DFT results

## NbMo2Ge2Si4 in Fmm2, orthorhombic
PET-OMAD-S (machine-learned potential) results
formation energy: -0.46 eV per atom

## TaTiNbMo5 in I4mm, tetragonal
optPBE-vdW results
formation energy: -0.13 eV per atom

## Ca3Sc2O6 in I4/mmm, tetragonal
LDA results
remark: doubtful: it includes the strain energy of another functional's geometry
formation energy: -3.45 eV per atom

## Zr4C2NO in Imma, orthorhombic
HSE06 results
remark: doubtful: it includes the strain energy of another functional's geometry
formation energy: -1.70 eV per atom

## TaRhCoCd in I-4m2, tetragonal
SevenNet-0 (machine-learned potential) results
remark: doubtful: it relaxed to a cell whose proportions differ from the given one's by over 8%
formation energy: -0.17 eV per atom

## Sr4Sn3O10 in I4/mmm, tetragonal
PBEsol results
formation energy: -2.39 eV per atom

## ZrNi2Cu3 in P6/mmm, hexagonal
vdW-DF2 results
formation energy: -0.18 eV per atom

## Pb2CdI6 in P-31m, trigonal
rev-vdW-DF2 results
formation energy: -0.90 eV per atom

## Sn6PdSe2 in P-62m
PET-OMat-S (machine-learned potential) results
formation energy: -0.13 eV per atom

## Y4PtGa3 in Imm2
PBEsol results
formation energy: -0.82 eV per atom

## Sn4N in Cmce, orthorhombic
GAM results
remark: doubtful: it includes the strain energy of another functional's geometry
formation energy: 0.45 eV per atom

## Ta3Nb2WC6 in P3m1
LDA results
remark: doubtful: it includes the strain energy of another functional's geometry
formation energy: -0.53 eV per atom

## Y3Pd2Mg in P4/mmm, tetragonal
r2SCAN+rVV10 results
remark: doubtful: it includes the strain energy of another functional's geometry
formation energy: -0.64 eV per atom

## MgZnSnAl2 in I4mm
rMS-RPBEl results
remark: doubtful: it includes the strain energy of another functional's geometry
formation energy: 0.05 eV per atom

## Ca2Ir4ZnPb3 in P-4m2, tetragonal
r²SCAN results
formation energy: -0.14 eV per atom

## In4P2BiSb in Pmm2, orthorhombic
PBEsol+D3(BJ) results
formation energy: 0.02 eV per atom

## Ag2HgSiSeTe3 in P1, triclinic
WC results
remark: doubtful: it includes the strain energy of another functional's geometry
formation energy: 0.03 eV per atom

## Rh7Pt in Fmm2, orthorhombic
LDA results
remark: doubtful: it includes the strain energy of another functional's geometry
formation energy: 0.05 eV per atom

## ordered Ba0.5Sr0.5Sn2O3 in Amm2, orthorhombic
r²SCAN results
formation energy: -2.00 eV per atom

## Li2CdGeSe2Te2 in Fmm2, orthorhombic
LDA results
remark: doubtful: it includes the strain energy of another functional's geometry
formation energy: -0.56 eV per atom

## AgPS3 in Immm
HSE06 results
formation energy: -0.10 eV per atom

## ordered Cd0.5Zn0.5S0.5Se0.5 in R3m, rhombohedral
r²SCAN results
remark: doubtful: it includes the strain energy of another functional's geometry
formation energy: -0.82 eV per atom

## CsGaSe2 in C2/c
HSE06 results
remark: doubtful: it includes the strain energy of another functional's geometry
formation energy: -1.12 eV per atom

## TiSiO4 in Cmmm
RPA@r2SCAN results
formation energy: -2.99 eV per atom